Calculated properties

M-phase (P21/c) HfO2 (100) film with 6 layers of metal ions and vacuum on both sides, each face losing 1 O per 27 Å² and gaining 2 F for every O lost
functional: r2SCAN on r2SCAN+rVV10 geometries
remark: not checked against measurements
surface energy γ (mean of both faces, relative to the crystal and free HF and H2O at 0 K): 0.4 J/m^2
relative energy ΔE with the bulk m-phase (P21/c) and isolated HF and H2O at 0 K as reference states: 123.8 meV per cation
reaction energy ΔEr of the pristine film with HF, releasing H2O, per O replaced by 2 F (negative if favourable): -2.593 eV
absolute value of the vacuum-level discontinuity across the film: 0.00 eV

SiH2(CH3)2 adsorbed on Mo(110)
functional: optB88-vdW//rev-vdW-DF2
remark: the same calculation in rev-vdW-DF2 missed its lab check on binding energies; some starts fell apart, so it may be short-lived
Gibbs adsorption energy within the harmonic approximation at 200 °C and 10 Pa: -0.78 eV
Gibbs adsorption energy within the harmonic approximation at 300 °C and 10 Pa: -0.53 eV
Gibbs adsorption energy within the harmonic approximation at 400 °C and 10 Pa: -0.27 eV